{"compound": "trigonal BaInAlF₆", "space_group": "P312", "method": "r²SCAN", "crystal density [g/cm3]": 3.961, "average nearest-neighbor distance [Å]": 2.013, "unit cell dimension a [Å]": 6.096, "c lattice constant [Å]": 5.120, "avg. NN distance at the Ba site (6 neighbors) [Å]": 2.566}
{"compound": "tetragonal Au₂InSb", "space_group": "P4/mmm", "method": "r²SCAN", "crystal density [g/cm3]": 11.39, "average nearest-neighbor distance [Å]": 2.839, "unit cell dimension a [Å]": 4.015, "c lattice constant [Å]": 5.704, "avg. NN distance at the In site (6 neighbors) [Å]": 2.843}
{"compound": "tetragonal YRh₂InGe", "space_group": "P4/nmm", "method": "r²SCAN", "crystal density [g/cm3]": 8.489, "average nearest-neighbor distance [Å]": 2.627, "unit cell dimension a [Å]": 4.129, "c lattice constant [Å]": 11.06, "avg. NN distance at the In site (4 neighbors) [Å]": 2.739}
{"compound": "tetragonal Ti₂WCN₂", "space_group": "I4mm", "system": "under 8 GPa pressure", "method": "r²SCAN", "crystal density [g/cm3]": 9.154, "average nearest-neighbor distance [Å]": 2.067, "avg. NN distance at the W site (6 neighbors) [Å]": 2.139}
{"compound": "orthorhombic CIP", "space_group": "Pmmn", "method": "HSE06+D3", "crystal density [g/cm3]": 2.550, "average nearest-neighbor distance [Å]": 1.683, "unit cell dimension a [Å]": 4.575, "unit-cell parameter b [Å]": 6.661, "c lattice constant [Å]": 7.259, "mean first-shell distance ⟨R⟩ for the P site [Å]": 1.537}
{"compound": "orthorhombic ordered Zr₂Al₀.₅In₀.₅", "space_group": "Pmmn", "method": "r²SCAN", "crystal density [g/cm3]": 6.528, "average nearest-neighbor distance [Å]": 2.896}
{"compound": "monoclinic ZrMoWO₈", "space_group": "Cm", "system": "under 12 GPa pressure", "method": "PBEsol", "crystal density [g/cm3]": 6.448, "average nearest-neighbor distance [Å]": 1.795, "shortest Zr–neighbor distance in the first coordination shell [Å]": 2.020, "longest Zr–neighbour distance in the first coordination sphere [Å]": 2.073, "volume change [%]": -29.33}
{"compound": "tetragonal ZrPt₂In₅", "space_group": "I4/mmm", "method": "PBEsol", "crystal density [g/cm3]": 11.13, "average nearest-neighbor distance [Å]": 2.835, "unit cell dimension a [Å]": 4.431, "c lattice constant [Å]": 16.05, "avg. NN distance at the Pt site (12 neighbors) [Å]": 2.933}